{"formula": "S₂Se₂Te₂Zr₃", "sg": "P3m1", "case": "P3m1 order with 18% unlike pairs", "xc": "mBEEF", "remark": "doubtful: it includes the strain energy of another functional's geometry", "energy relative to the P3m1 order with 16% unlike pairs [meV/atom]": -28.02}